orthorhombic Ca3AlSb3 (space group Pnma) by r2SCAN+rVV10 -> calculated band gap 0.56 eV; vs experiment: band gap 0.65 eV
rhombohedral Bi3InO6 (space group R-3) by r2SCAN meta-GGA -> volume 16.6 Å³ per atom
VRhGa2 (space group R-3m) by r2SCAN meta-GGA -> largest atomic moment 1.73 μB, magnetisation 0.00 T, size of the spin polarisation at Fermi level 0.00 %, lead of parallel spins over the best other order -31 meV per magnetic atom
triclinic Cu2Be2GeO5 (space group P1) by r2SCAN meta-GGA -> magnetic moment 0.00 μB per atom
cubic Ni2RhIn (space group F-43m), (311) facet by r2SCAN meta-GGA -> surface energy 1.79 J/m²
orthorhombic Ni3Ga2As (space group Pnma), (101) facet, ISPIN = 1 by DFT (PBEsol) -> surface energy 1.53 J/m²
hexagonal SrFe5OsO11 (space group P63mc) by r2SCAN+U -> volume 11.1 Å³ per atom
MgBeSi2 (space group P42/nmc), (110) surface by r2SCAN meta-GGA -> ionization energy 4.01 eV
TiPd3Si3 (space group Cmcm) by r2SCAN meta-GGA -> formation energy -0.62 eV per atom
rhombohedral AgNbSiS4 (space group R-3m) by r2SCAN+rVV10 -> formation energy -0.75 eV per atom
orthorhombic CoWN2 (space group Cmcm) by r2SCAN meta-GGA -> formation energy -0.24 eV per atom
rhombohedral TiNb3O6 (space group R-3) by r2SCAN+U -> density 5.36 g/cm³, energy above competing phases -42 meV/atom
tetragonal Ba5Fe8Ru2As10 (space group I4/m), double counting: fixed, bands: r2scan, kelvin: 600 by r2SCAN+DMFT at 600 K with a fixed double counting, paramagnetic -> paramagnet's gap by DMFT 0.0 eV, paramagnet's largest lasting local moment along one axis by DMFT 1.20 μB, largest instantaneous local moment along one axis by DMFT 2.15 μB
trigonal Mg5Si (space group P-3m1) by r2SCAN meta-GGA -> formation energy -0.01 eV per atom
Bi4Te5 (space group C2/m) by HSE06+D3 -> density 8.56 g/cm³
trigonal Ni3Ti5Cl24 (space group P-31m) by r2SCAN+U+rVV10 -> bulk modulus 16 GPa
orthorhombic BiGaO3 (space group Pca21) by r2SCAN+U+rVV10 -> volume 13.6 Å³ per atom
monoclinic Cu2Be2O5 (space group Pm) by r2SCAN meta-GGA -> volume 9.3 Å³ per atom
NbC6 (space group P6/mmm), double counting: fixed, bands: pbesol, kelvin: 600 by PBEsol+DMFT at 600 K with a fixed double counting, paramagnetic -> paramagnet's gap by DMFT 0.0 eV, mass enhancement by DMFT 1.60, electronic heat capacity coefficient γ by DMFT, per formula unit 12.2 mJ/(mol K²), paramagnet's largest lasting local moment along one axis by DMFT 0.50 μB, largest instantaneous local moment along one axis by DMFT 1.68 μB
CuCr4VS8 (space group P3m1), (10-10) surface by r2SCAN meta-GGA (remark: may be polar) -> surface energy 0.84 J/m²
tetragonal Ti2MnZnGa4 (space group P4/mmm) by DFT (PBEsol) -> shear modulus 80 GPa, Young's modulus 196 GPa
triclinic BaFeTe3 (space group P1) by r2SCAN meta-GGA -> volume 35.1 Å³ per atom
rhombohedral Ba2HfIrO6 (space group R-3m) by r2SCAN meta-GGA -> volume 14.3 Å³ per atom
monoclinic MgB10H8 (space group C2/c) by HSE06 hybrid DFT -> calculated band gap 4.89 eV
orthorhombic Li2Mg2Ni2IrO8 (space group Cmm2) by r2SCAN+U -> density 5.73 g/cm³, energy above competing phases 78 meV/atom
In7Si2 (space group P21/m) by r2SCAN meta-GGA -> density 6.19 g/cm³, cohesive energy 2.90 eV/atom, states at Fermi level 0.31 per eV per atom
monoclinic ZrRu2O7 (space group P21) by r2SCAN+rVV10 -> density 6.23 g/cm³, energy above competing phases 44 meV/atom, cohesive energy 5.78 eV/atom
triclinic V3As2Se3 (space group P-1) by r2SCAN+rVV10 -> volume 18.4 Å³ per atom
SrNb2O5 (space group Cmmm) by r2SCAN meta-GGA -> formation energy -3.00 eV per atom
ZnScO (space group P4/nmm) by r2SCAN meta-GGA -> magnetic moment 0.00 μB per atom
orthorhombic RaMn2N2 (space group Pnma) by HSE06 hybrid DFT -> calculated band gap 1.63 eV
Ta2MoO7 (space group P21/c) by r2SCAN meta-GGA -> density 8.09 g/cm³, energy above competing phases 6 meV/atom, cohesive energy 6.93 eV/atom, states at Fermi level 0.06 per eV per atom